Computed values

The reaction C3H7O* + H2O → iPrOH + OH* at a full inhibitor layer of isopropanol (bound by iPrOH + OH* → C3H7O* + H2O; 5.0 per nm²) on amorphous HfO2 with 6.7 OH/nm² (1.19 nm² cell) was studied in optB88-vdW//r2SCAN+rVV10 (remark: r2SCAN+rVV10 missed its lab check on layers' densities and losses; one patch of a glass that a learned potential made; other bonds change too; the product isn't quite the equation's), where its reaction energy (from the separated reactants to the separated products) equals 0.22 eV.